The reaction Si-H* + Si(nPr)Cl3 → Si-Si(nPr)Cl2* + HCl (ligand exchange on a hydrogen-ended surface) on silicon (100)-(2×1) surface, dimer dangling bonds each saturated by one H (A = 1.18 nm² per surface cell) was studied in transition-state theory on ωB97M-V//r2SCAN+rVV10 with a CCSD(T) cluster correction (remark: not checked against measurements; another reaction may be faster), where its log10 of the rate constant of crossing the barrier in s⁻¹ (from the adsorbed state, 300 °C) equals -5.0 and its log10 of the rate constant of crossing the barrier in s⁻¹ (from the adsorbed state, 400 °C) equals -2.4.